Compound  Symmetry  Case  Method  Remark  Result  measured
Sr2CdO3  #164  -  mBEEF  -  volume 16.0 Å^3/atom  -
Heusler MgNi2In  #225  -  DFT (PBEsol)  -  bulk resistivity at room temperature 6.3 μΩ·cm  -
SrCu2In2  #139  on the lattice of SrIr2In2  DFT-LDA  -  N(E) within ~0.2 eV of EF 0.497 states/eV per atom  -
Pb5S4Te  R-3m  +2% biaxial strain in the (11-20) plane  PBE0  -  calculated lowest direct band-gap energy E_dir 1.521 eV; E_strained − E_unstrained 6.701 meV atom⁻¹; avg. in-plane stress (+ = tension) 1.853 GPa  -
cubic SnO2  #205  -0.5% uniaxial strain along [111]  r2SCAN meta-GGA  -  frequency of the lowest Γ-point optical mode (negative values denote imaginary frequencies) 107.4 cm^-1  -
InP  #36  -  HSE06 hybrid DFT  -  calculated Eg 1.44 eV  InP (F-43m): band gap = 1.3 eV (300 K)
TiMo2TaSi4  #25  +3% uniaxial strain along [010], other dimensions held  PET-OMAD-S (machine-learned potential)  without LO-TO splitting  highest phonon wavenumber at q = 0 (without LO–TO splitting) 396 cm^-1  -
Pb5S2Se3  #139  -  r2SCAN meta-GGA  -  volume 28.4 Å^3/atom  -